Calculated properties

* freestanding HfO2 membrane with (001) faces and 6 cation layers, derived from the polar oIII polymorph (Pca2_1), polar axis ∥ c, H2O adsorbed on both sides (4 per side per 26 Å² cell), the positive side losing 1 H⁺ per cell to the negative side: r²SCAN on r²SCAN+rVV10 geometries (remark: not checked against measurements; some molecules are loosely bound and turn easily; sensitive to the arrangement of H) ΔE_vac (P+ surface minus P− surface) -0.06 eV